Simulation summary

* diamond (C), Na_C center, charge -1, S = 1, approximately C2v symmetry: DD-PBE0 on HSE06 geometries (remark: such values missed their lab check; not corrected for spin contamination) spin-spin dipolar zero-field splitting parameter D -2775 MHz, magnitude of the transverse zero-field splitting from dipolar spin-spin coupling alone 769 MHz
* rutile SnO2 (P42/mnm), In on Sn's site, charge 0, spin 1/2, about Cs symmetry, nucleus: Sn with 6 O at 2.06 to 2.08 Å, 3.69 Å from the atom with the most spin: DFT-HSE06 (remark: the isotropic part lacks core polarization) A(¹¹⁹Sn) principal value (smallest in magnitude) 10.7 MHz, principal ¹¹⁹Sn hyperfine coupling constant of intermediate magnitude 12.0 MHz, largest-magnitude ¹¹⁹Sn A-tensor principal component 12.3 MHz
* gas-phase ligand-exchange reaction InH2Cl + SiH4 → InH3 + SiH3Cl: transition-state theory with Eckart tunneling on PBE0-D3(BJ)//ωB97X-D3(BJ) (remark: not checked against measurements) log10 of the high-pressure-limit rate constant (cm³ molecule⁻¹ s⁻¹) at 100 °C -22.7, log10 of the high-pressure-limit rate constant (cm³ molecule⁻¹ s⁻¹) at 200 °C -20.5, log10 of the high-pressure-limit rate constant (cm³ molecule⁻¹ s⁻¹) at 300 °C -19.1, log10 of the high-pressure-limit rate constant (cm³ molecule⁻¹ s⁻¹) at 400 °C -18.1
* initially bare HfN(100), after adsorbing 19.6 F per nm², removal of one surface atom as HfF(g), 0.81 nm² cell: r2SCAN+rVV10 (remark: not checked against measurements; a rebuilt layer, which a real surface needn't reach; an upper bound; the slab may be too thin) removal energy at the easiest site found, with any ligands taken from the surface 7.83 eV
* amorphous TiO2, reaction Ti-O + CH3OH → Ti-OCH3 + H-O of one molecule with one Ti-O bond, at one 1.96 Å bond picked as typical, with the attacked Ti bonded to 6 O, and the leaving O to 3 Ti at angles of 99° and 102° to the bond, at the transition state: r2SCAN+rVV10 (remark: a learned potential made the glass; other bonds change too; the attacked bond doesn't fully break) d(Ti–O) between the attacked and leaving atoms 2.18 Å, Ti···O separation of the attacked centre and the guest molecule's O 1.96 Å, distance between the attacking molecule's oxygen and the transferring hydrogen 1.53 Å, d(O_leaving–H_transferred) 1.01 Å
* aqueous cleavage of the Si-Si bond of SiF-Si at a corner of a ten-atom cage cut from silicon and capped with H, as on a (111) face (a cluster model of silicon) by water (helped by H3PO4), microsolvated by 3 extra waters, 1 mol/L etchant, associative route: ωB97M-V/SMD//B3LYP-D4 (remark: this method missed its lab check) ΔG‡ at 25 °C (maximum rise in G from the reactants or any prior minimum) 107.0 kJ/mol, log10 of the reaction rate per bond in 1/s from the Eyring equation at 25 °C with 1 M etchant -6.0, log10 of the bimolecular Eyring rate constant per bond (L mol⁻¹ s⁻¹, 25 °C, dilute limit) -6.0
* one Y atom on free-standing monolayer 1T-PtSe2 with two Se vacancies, one in each face and as close as they can be, where it lands: r2SCAN+rVV10 Bader partial charge of yttrium 1.86 e, Hirshfeld atomic spin moment, Y 0.07 μB, total magnetisation 1 μB, closest Y–Pt distance 2.60 Å, closest Y–Se distance 2.82 Å
* amorphous In-Zn-O with In:Zn = 1:2, H atom (neighbours Zn at 1.61 Å (which has 3 O), Zn at 1.79 Å (4 O); nearest O at 2.53 and 2.61 Å) at interstitial H (charge -1; as H on metal; nearest metals Zn at 1.6 Å, Zn at 1.8 Å, Zn at 2.5 Å, In at 2.9 Å and Zn at 3.3 Å): HSE06 on r2SCAN geometries (remark: such values missed their lab check, which had only other elements; a learned potential made the glass; usually not the lowest form at this charge) ²H quadrupole coupling constant C_Q 0.076 MHz, quadrupolar asymmetry 0.15
* extra tungsten atom in amorphous SiOₓ where x = 1.5, charge state 0, averaged over cells: DFT-r2SCAN (remark: the glass is a bond-switching model) net magnetic moment (spin) before the hop 0.0 μB, d_NN(W) in the initial state of migration 2.08 Å, elastic strain energy of the glass network at the start of migration 6.00 eV
* amorphous indium gallium zinc oxide with an atomic ratio of In:Ga:Zn = 3:1:1, O atom (bonded to 3 In and 1 Zn at 1.87 to 2.27 Å), quenched sample no. 7, free of defects: r2SCAN with semicore states (remark: such values missed their lab check; a learned potential made the glass) ¹⁷O NMR quadrupolar coupling parameter C_Q 2.68 MHz
* Al7BN8 (Cm), Mn_Al center, chemically ordered alloy, 4b site, 4 N neighbors, mean bond length 1.90 Å: DFT-HSE06 (remark: less sure for a partly filled d or f shell; the host's gap may be too narrow; this method missed its lab check) trap level E_t − E_v (+1/+2) 1.15 eV, trap depth E_c − E_t (+1/+2) 3.89 eV, trap level E_t − E_v (0/+1) 1.40 eV, trap depth E_c − E_t (0/+1) 3.64 eV, trap level E_t − E_v (-1/0) 2.22 eV, trap depth E_c − E_t (-1/0) 2.83 eV
* the reaction Ir(MeCp)(chd)* → Ir(cyclo[CH2CHCHCHCHCH])(MeCp)* + H* on Ir(211) precovered with 1.6 (MeCp) per nm², 1.82 nm² cell, chd: 1,3-cyclohexadiene: r2SCAN+rVV10//rev-vdW-DF2 (remark: the same calculation in rev-vdW-DF2 missed its lab check on clean surfaces' barriers; the clean surface's value is doubtful; it binds differently on the clean surface) transition-state energy relative to that on the clean surface, both referenced to the gas phase 1.56 eV
* low-density non-crystalline InGaZnO4 (mass density 5.53 g/cm³), Zn atom (bonded to 5 O; 2.93 Å from the defect) at interstitial H (charge +1; as a hydroxyl; nearest metals Zn at 2.4 Å, Ga at 2.7 Å, Zn at 2.8 Å, Ga at 2.8 Å and Zn at 2.9 Å): DFT-r2SCAN (remark: not checked against measurements; a learned potential made the glass; without the cell's charged background, about 0.2 eV higher per unit of positive charge; with the core hole its sign may differ) Zn 1s XPS binding energy shift (initial-state approximation) referenced to the mean of all Zn sites in the defect-free film 0.26 eV, Zn 1s binding energy shift without final-state effects, relative to the same atom in the absence of the defect 0.20 eV
* single H trapped at an O vacancy in amorphous Ga–Sn–O with an Ga:Sn cation ratio of 1:1, mean of the values at the individual sites: DFT-r2SCAN (remark: a learned potential made the glass; not checked against measurements) reaction energy of H2 gas with the vacancy to fill it, per H atom, charge 0 empty and +1 filled, Fermi level at the conduction band edge (CBM), negative if favorable -0.46 eV, reaction energy of H2 gas with the vacancy to fill it, per H atom, charge +2 empty and +1 filled, Fermi level at the conduction band edge (CBM), negative if favorable -0.37 eV
* the reaction Si2H6* + Cl* → SiH3SiH2* + HCl* on Si-terminated CoSi2(111) precovered with 9.0 Cl per nm², 1.12 nm² cell: harmonic transition-state theory on optB88-vdW//rev-vdW-DF2 (remark: the same calculation in rev-vdW-DF2 missed its lab check on clean surfaces' barriers; the surface itself rearranges; the layer rearranges into a higher form than its reference, and a lower one may exist; the barrier may be too high, as the path starts above the reactants' lowest state; may include a further rebuilding of the surface) lg(k_f/s⁻¹) at 200 °C, site-normalised, unit coverages -17.0, lg(k_f/s⁻¹) at 300 °C, site-normalised, unit coverages -12.0, lg(k_f/s⁻¹) at 400 °C, site-normalised, unit coverages -8.5
* amorphous Ga-Zn-O with Ga:Zn = 1:1, Zn atom (bonded to 4 O; 3.21 Å from the defect) at interstitial H (charge -1; as a hydroxyl; nearest metals Zn at 2.4 Å, Zn at 2.4 Å, Zn at 2.6 Å, Zn at 2.7 Å and Zn at 3.2 Å): HSE06 on r2SCAN geometries (remark: such values missed their lab check; a learned potential made the glass; metals trap two of the electrons; includes a lasting rearrangement of the glass; the sign means little, as η is near 1) ⁶⁷Zn quadrupolar coupling constant C_Q -8.1 MHz